Computed values

According to PBEsol, cubic TbPtBi (F-43m, No. 216) has a net magnetic moment μ of 1.98 μB/atom.

According to HSE06, rhombohedral Mn3Pt2Fe3 (R-3m, No. 166) (under 3 GPa) (remark: not the ground state; doubtful: the run may have ended in a false, metastable or unconverged electronic or spin state) has a net magnetic moment μ of 2.21 μB/atom.

According to PBEsol, tetragonal Gd2BiO2 (I4/mmm, No. 139) ([100]–[001] shear strain: +1.5%) has a net magnetic moment μ of 2.79 μB/atom.

According to PBEsol, Ni7Co (R-3m) (on the lattice of Fe7Co) has a net magnetic moment μ of 0.72 μB/atom.